Computed values

C13H9NO6 (No. 2) by r²SCAN+rVV10 -> mh* at 16° from [1−11] 4.9 m_e, mh* at 17° from [1−1−1] 10 m_e, mh* at 21° from [110] 39 m_e
C10H9ClN2O4 (No. 7) by r²SCAN+rVV10 -> hole eff. mass (c direction) 1.4 m_e, hole effective mass along the b axis 3.4 m_e
CaZn7O8 (No. 156) by r2SCAN -> ab-plane hole mass 2.4 m_e, hole eff. mass (c direction) 3.1 m_e
C10H14S2 (C2/c) by r²SCAN+rVV10 -> mh* at 18° from [10−1] 1.1 m_e, mh* at 9° from [101] 6.5 m_e, hole effective mass along the b axis 6.8 m_e
rhombohedral BiI3 (R-3) by r²SCAN+rVV10 -> ab-plane hole mass 1.9 m_e, hole eff. mass (c direction) 2.1 m_e
Rb2PbI2Br2 (No. 139) by r²SCAN+rVV10 -> ab-plane hole mass 0.23 m_e
Cu3InO6 (No. 65) by r2SCAN -> hole eff. mass (a direction) 1.6 m_e, hole eff. mass (c direction) 1.6 m_e, hole effective mass along the b axis 7.1 m_e
C12H12N4 (C2/c) by r²SCAN+rVV10 -> hole effective mass along the b axis 1.1 m_e, hole eff. mass (c direction) 2.5 m_e, mh* normal to the bc plane 49 m_e
K2MnCl4·2H2O (I-42m) by r²SCAN+U -> ab-plane hole mass 1.8 m_e
KH3Se2O8 (No. 14) by r2SCAN -> hole effective mass along the b axis 10 m_e, effective hole mass along a direction tilted 5° from the normal to the b–c plane 42 m_e
Sr2CuGe2O7 (No. 113) by r2SCAN -> ab-plane hole mass 7.3 m_e
Na2HfCl6 (No. 148) by r²SCAN+rVV10 -> ab-plane hole mass 3.8 m_e, hole eff. mass (c direction) 0.81 m_e